Calculations on Fe5Ni [No. 123] with r2SCAN-L (remark: not the ground state) yield a net magnetic moment μ of 2.28 μ_B/atom.

With rMS-RPBEl, we obtain for In4AlNSb4 [R3m] a D(E) averaged from about 0.2 eV below to about 0.2 eV above EF of 0.158 states/eV per atom.

With DFT-HSE06, we obtain for AgBa4 [No. 221] a ΔHf of -0.08 eV atom⁻¹.

Calculations on MgZn4Te5 [I-4m2] with PET-MAD-S 1.6 (machine-learned potential) yield a bulk modulus of 44 GPa.

Calculations on LaNaOS [P4/nmm] with BEEF-vdW yield a bulk modulus of 58 GPa.

With DFT-HSE06, we obtain for Al6CoSr [No. 123] a ΔHf of -0.21 eV atom⁻¹.

Calculations on O5SbTa [No. 85] with SevenNet-0 (machine-learned potential) yield a Voigt–Reuss–Hill shear modulus of 43.29 GPa, a VRH-averaged elastic modulus E of 103.8 GPa, an elastic constant C11 of 109.0 GPa, an elastic constant C12 of 7.94 GPa, an elastic constant C13 of 39.27 GPa and an elastic constant C33 of 145.9 GPa.

With BEEF-vdW, we obtain for CaLi2As2 [P-3m1] a volume of 21.8 A^3/atom.

With DFT-r2SCAN, we obtain for CsNaS2Zn [No. 15] a ΔHf of -1.25 eV atom⁻¹.

With DFT (LDA), we obtain for CGe5Si2 [No. 35] (remark: doubtful: it includes the strain energy of another functional's geometry) a ΔHf of 0.26 eV atom⁻¹.

With DFT (LDA), we obtain for CoHfInNi [No. 119] a net magnetic moment μ of 0.00 μ_B/atom.

Calculations on CoFe3Mn2 [No. 123] (at 10 GPa) with MEAM (force field) yield a lowest zone-center optical phonon frequency (negative if imaginary) of 81.57 cm⁻¹.